First-principles data

Cu₂SiSSe₂ (space group Cmc2₁) was studied in GGA-PBEsol, where its volume equals 19 Å³/atom. Within optB88-vdW, BaMnAlIn₂ (space group P4/mmm) is found to have a volume of 25 Å³/atom.